First-principles data

At the DFT (r2SCAN) level, CaGaSiH (No. 164) shows a net spin moment of 0.0 μ_B/atom.
According to r²SCAN+U, NiRuO3(OH) (No. 6) has a density of 5.01 g/cm³ and a decomposition energy (negative if stable) of 40 meV per atom.
According to PBEsol+DMFT at 600 K, Sr2Mn2O5 (No. 55) has a spectral weight on magnetic ions normalised to the total at the poorer edge of the DMFT energy gap, assigned 0 if there is no gap or a broad band sets it of 63 %.
According to r²SCAN+U, Sr9FeO10 (No. 8) has a mean atomic volume of 17 Å³ per atom.
At the HSEsol level, Rb2LiAs7 (No. 8) shows a calculated direct gap Eg^dir of 2.27 eV, a density of 4.06 g/cm³ and a decomposition energy (negative if stable) of 22 meV per atom.
According to r²SCAN+rVV10, Cs2RbInCl6 (No. 1) has a mean atomic volume of 34 Å³ per atom.
At the the calculation of magnetocrystalline anisotropy (cubic symmetry alone, to second order) level, C1b MnNiSb shows a magnetic anisotropy constant K (r²SCAN, self-consistent) of 0.00 MJ/m³, a self-consistent r2SCAN magnetic anisotropy energy per magnetic atom of 0.000 meV, a self-consistent anisotropy field Ba at the r2SCAN level of 0.0 T, a (BH)max upper limit (r2SCAN, self-consistent) of 0 kJ/m³ and a κ (magnetic hardness, r2SCAN, self-consistent) of 0.00.
At the DFT (r2SCAN) level, MgAuAl (No. 62) shows a mean atomic volume of 18 Å³ per atom.